First-principles data

compound	symmetry	case	functional	maximum first-shell bond length around rhodium [Å]	out-of-plane strain ε⊥ for the (010) orientation [%]
WRh	Pmma	+1.2% biaxial strain in the (010) plane	r2SCAN meta-GGA	2.809	-0.610